With LDA, we obtain for orthorhombic SnAl2 (Immm) an average DOS within approximately ±0.2 eV of the Fermi level of 0.454 states/eV per atom and a mean Fermi velocity ⟨v_F⟩ of 13.76 10⁵ m/s.